First-principles data

r2SCAN+rVV10 predicts that the band of the O-H stretch of weakly hydrogen-bonded OH bonded to Si (the higher in wavenumber of 2 such; 2 modes per cell) at the reacting site before the step Ge-O-H* + HfCl4 → Ge-O-HfCl3* + HCl (earlier: GeCl4 binds at O-H and loses Cl as HCl, then H2O replaces the grafted group's Cl with OH, releasing HCl (three times)) on α-cristobalite SiO2(101) surface with 4.9 single silanol groups per nm² (slab model with a cell area of 1.6 nm²) has a ⟨d⟩ of the stretching bonds of 0.965 Å, a Cartesian force constant of the bonded pair projected onto the bond axis of 48.8 eV/Å² and a hydrogen-to-oxygen distance in the hydrogen bond of 2.58 Å.